DFT results

1. As1 B1 Ga1 N1 (P-6m2), +2% uniaxial strain along [11-20]: PBE+D3(BJ) volume 16.1 Å³/atom
2. Al1 Lu2 O6 Sc1 (P4/mmm): DFT-PBEsol volume 10.9 Å³/atom